Computed values

Crystal  System  Functional  Remark  Log10 of the net rate per site in s⁻¹, ignoring competing reactions (150 °C)  Log10 of the net rate per site in s⁻¹, ignoring competing reactions (250 °C)  Log10 of the net rate per site in s⁻¹, ignoring competing reactions (350 °C)
amorphous Si₃N₄ with 4.3×10¹⁴ cm⁻² NH₂ and 4.3×10¹⁴ cm⁻² NH  reaction [C2H3O2]* + Hf(MeCp)2Me2 → Me* + [C2H3O2]Hf(MeCp)2Me (Hf(MeCp)2Me2 = dimethylbis(methylcyclopentadienyl)hafnium) at a full inhibitor layer of acetic acid (bound by AcOH + NH2* → C2H3O2* + NH3; 4.3 per nm²), less one molecule per cell,, 1.16 nm² supercell, gas pressure 10 Pa  transition-state theory on r2SCAN+rVV10  not checked against measurements; crowded by its periodic images; from a constrained structure, not a true saddle; its edge-sharing tetrahedra may be unusually reactive; one patch of a glass that a learned potential made; the slab has a lower form; with estimated vibrations  -12.9  -10.9  -9.6
a-SiO₂ (4.1 OH/nm²)  reaction O-H* + Mo(cht)(CO)3 → O-Mo(CO)3(cht·H)* (Mo(cht)(CO)3 = tricarbonyl(cycloheptatriene)molybdenum) at a full inhibitor layer of (dimethylamino)trimethylsilane (bound by SiMe3(NMe2) + H* → SiC3H9* + C2H7N; 2.8 per nm²), 1.45 nm² supercell, gas pressure 10 Pa  transition-state theory on HSE06-D3(BJ)//r2SCAN+rVV10  not checked against measurements; an upper limit; from a constrained structure, not a true saddle; one patch of a glass that a learned potential made; the final products' energy is unknown; the slab has a lower form; the true top may be higher; with estimated vibrations  -23.5  -19.3  -16.4
a-Al₂O₃ (7.2 OH/nm²)  reaction [C8H17S]* + Mo(CO)6 → [C8H17S]Mo(CO)5* + CO at a full inhibitor layer of 1-octanethiol (bound by OctSH + OH* → C8H17S* + H2O; 4.5 per nm²), 1.11 nm² supercell, gas pressure 10 Pa  transition-state theory on HSE06-D3(BJ)//r2SCAN+rVV10  not checked against measurements; a higher saddle may lie on the way; an unconfirmed saddle; one patch of a glass that a learned potential made; the separated products may be too high; the slab has a lower form; with estimated vibrations  -27.4  -22.2  -18.7
a-HfO₂ (6.7 OH/nm²)  reaction [C6H6N]* + Ru(tmm)(CO)3 → [C6H6N]Ru(tmm)(CO)2* + CO (Ru(tmm)(CO)3 = tricarbonyl(trimethylenemethane)ruthenium) at a full inhibitor layer of aniline (bound by aniline + OH* → C6H6N* + H2O; 4.2 per nm²), 1.19 nm² supercell, gas pressure 10 Pa  transition-state theory on rev-vdW-DF2//r2SCAN+rVV10  not checked against measurements; from a constrained structure, not a true saddle; one patch of a glass that a learned potential made; the final products' energy is unknown; with estimated vibrations  -48.3  -39.1  -32.9
bare W(110) surface  reaction [C6H5N]H* + Ta(NMe2)5 → [C6H5N]Ta(NMe2)4* + HNMe2 (Ta(NMe2)5 = pentakis(dimethylamido)tantalum) at a full inhibitor layer of aniline (bound by aniline → C6H6N* + ½ H2; 2.0 per nm²), 1.48 nm² supercell, gas pressure 10 Pa  transition-state theory on optB88-vdW//r2SCAN+rVV10  not checked against measurements; an unconfirmed saddle; with estimated vibrations  0.0  -1.2  -2.0
bare Ru(0001) surface  reaction Hf(NO3)4 → Hf(NO3)4* (between the inhibitors) at a full inhibitor layer of (dimethylamino)trimethylsilane (bound by SiMe3(NMe2) → SiC5H14N* + ½ H2; 1.9 per nm²), 1.57 nm² supercell, gas pressure 10 Pa  transition-state theory on r2SCAN+rVV10  not checked against measurements; from a constrained structure, not a true saddle; other bonds change too; the adsorbed precursor is ionized, so this holds only at about one per cell; the inhibitors move aside, over an unknown barrier; the top may be a constrained point on the way into the layer; with estimated vibrations  4.1  4.0  4.0